Simulation summary

| Crystal | Space group | Case | Theory | Remark | Result | measured |
|---|---|---|---|---|---|---|
| N-adsorbed Ni(100) (θ = 8.3 N/nm², initially adsorbate-free surface) | - | reaction N(g) → N(surface), 0.96 nm² cell | RPBE//r²SCAN+rVV10 | r2SCAN+rVV10 missed its lab check; its electronic state is in doubt | mean differential reaction energy over the range from zero to this coverage -5.41 eV | - |
| hydrogen transfer from CHOH* to the Sc/Si-terminated ScSi(010) surface (c < a < b axis convention) to give COH* and H* | - | - | rev-vdW-DF2 | this method missed its lab check | activation energy from the adsorbed reactant 0.97 eV | - |
| B-substituted Mo(111) (one host atom replaced in the top layer) | - | - | RPBE on rescaled rev-vdW-DF2 geometries | the same calculation in rev-vdW-DF2 missed its lab check on pure metals | substitution energy of B for Mo (B referenced to gas-phase BH3 minus 3/2 H2, Mo to solid Mo) -0.94 eV; segregation energy E_seg with respect to the same type of site at a depth of 5.2 Å (negative if this site is favoured) -2.29 eV | - |
| bare TiN (100) substrate | - | C atom (bonded to 3 H and Si; one of 3 alike) of intact adsorbed SiMe3Cl, coverage 0.86 per nm² | r²SCAN on r²SCAN+rVV10 geometries | at best metastable, as a reacted form is lower; the hole is probably overscreened in this small cell | QTAIM charge of C in the presence of the core hole, including the hole's charge -1.51 e; Bader electron gain ΔN of the adsorbate in response to core ionization (overestimates the transferred charge) 0.55 | - |
| lead-doped Hf0.5Zr0.5O2, antipolar orthorhombic phase (Pbca), 6.25% of cation sites doped, 3.12% of oxygen sites vacant as compensation | - | stress-free, one quasi-random Hf15Zr15Pb2O62 cell | r²SCAN | not checked against measurements | E − E_Pca2_1 -13.4 meV per formula unit | - |
| amorphous HfF4 | - | reaction HfBr2* + F* + HBr(g) → HfBr3* + HF(g) at a top Hf atom (originally bonded to 6 F), 1.39 nm² cell | HSE06-D3(BJ)//r²SCAN+rVV10 | not checked against measurements; a state may be metastable; one site of one small amorphous model | energy of reaction for ligand uptake 0.29 eV | - |
| otherwise bare Ge(001)-2×1 with a single-atomic-layer Si termination | - | reaction H* + H* → H2(g) (recombinative desorption) at the two atoms of one dimer (Si-H and Si-H), 2.56 nm² cell | r²SCAN+rVV10 | - | TS distance between the two H atoms that become bonded 0.97 Å; TS bond length of the shorter of the two Si–H bonds that are cleaved 1.67 Å; TS bond length of the longer of the two Si–H bonds that are cleaved 2.04 Å; lower-bound estimate of the transition structure's imaginary frequency 821 cm^-1 | - |
| an isolated pair of neutral Ge and Os atoms | - | lowest electronic state found, classical scattering by the repulsive part of the potential, by centre-of-mass energy | scalar-relativistic PBE0 | not checked against measurements | σMT(E = 100 eV) 4.60 Å²; σMT(E = 300 eV) 2.97 Å²; σMT(E = 1000 eV) 1.69 Å²; σMT(E = 3000 eV) 0.951 Å² | - |
| pair of neutral Pd and Ir atoms in vacuum | - | lowest electronic state found, relative to the separate atoms | scalar-relativistic ωB97M-V | not checked against measurements | E_int at R = 0.4 Å 7933.2 eV; E_int at R = 0.45 Å 5493.2 eV; E_int at R = 0.5 Å 3904.2 eV; E_int at R = 0.6 Å 2126.3 eV; E_int at R = 0.7 Å 1218.8 eV; E_int at R = 0.8 Å 708.4 eV | - |
| zinc-blende gallium(III) phosphide | - | C on the Ga site | HSE | a charge may not be stable; this method missed its lab check | charge-state transition level (0/+) referenced to the VBM 1.18 eV; charge-state transition level (0/+) under the CBM 1.08 eV; charge-state transition level (−/0) referenced to the VBM 1.41 eV; charge-state transition level (−/0) under the CBM 0.85 eV | GaP (F-43m): defect level above the valence band 0.054 eV (for C, acceptor) |
| gaseous SiMe3(O2CH) | - | name: (formato)trimethylsilane | CCSD(T)//ωB97X-D3(BJ) | not checked against measurements | VIE 10.75 eV; adiabatic ionization potential 9.43 eV | - |
| 6-atom W cluster on the bare TiC(100) surface | - | lowest form found, unreacted with the surface | GGA-PBEsol | the same calculation in r2SCAN+rVV10 missed its lab check | energy gain per atom on clustering of isolated adatoms (positive if clustering is favorable) 1.35 eV; binding energy of one atom to the rest of the adsorbed cluster, relative to an isolated adatom (positive if bound) 1.82 eV; E_form per atom (vs. bulk metal) 1.88 eV; binding energy per atom relative to free atoms (positive = bound) 7.26 eV; dissociation energy into adsorbed 4-atom and 2-atom clusters 2.67 eV | - |
| HfZrO4 | Cmmm | Gd on Hf's site | r²SCAN with HSE06 band edges + a polaron self-interaction correction | such peaks were too low in GaN; this method missed its lab check on levels | photoluminescence peak energy for radiative recombination of a conduction-band electron with the defect in charge state 0 3.43 eV | - |
| OH-terminated amorphous SiO2 (4.1 OH nm⁻²) | - | reaction O-H* + MoCp2H2 → O-MoH(C5H5)2* + H2 (MoCp2H2 = bis(cyclopentadienyl)dihydridomolybdenum), 1.45 nm² cell | HSE06-D3(BJ)//r²SCAN+rVV10 | r2SCAN+rVV10 missed its lab check on barriers; a higher saddle may lie on the way; one patch of a glass that a learned potential made; the adsorbed and transition states count from slightly different forms of the surface; the reference surface relaxed to a lower form; the slab has a lower form; the surface rearranged as it relaxed | Ea from the adsorbed state 1.62 eV | - |
| a-InGaZnO4 at a low density of 5.24 g/cm³ | - | O atom (of a hydroxyl; neighbours In at 2.12 Å (which has 6 O), In at 2.22 Å (5 O); H at 0.974 Å; 0.97 Å from the defect) at interstitial H (charge -1; as a hydroxyl; nearest metals In at 2.4 Å, In at 2.5 Å, Zn at 2.6 Å, Zn at 2.8 Å and Ga at 3.1 Å) | HSE06 ΔSCF on r²SCAN geometries | a learned potential made the glass; metals trap two of the electrons, and in HSE06 such forms are almost never as stable as charge +1; includes a lasting rearrangement of the glass; without the cell's charged background, about 0.2 eV higher per unit of positive charge | ΔBE(O 1s) relative to the O mean in the defect-free film 0.61 eV | - |
| ScAl7N8 | Cm | B on N's site, an ordered alloy, on the 2a site with 4 Al neighbours at a mean 1.94 Å | HSE | - | d_min(B–Al), q = -1 2.03 Å; B off-site displacement, q = -1 0.07 Å; d_min(B–Al), q = -2 2.00 Å; B off-site displacement, q = -2 0.11 Å | - |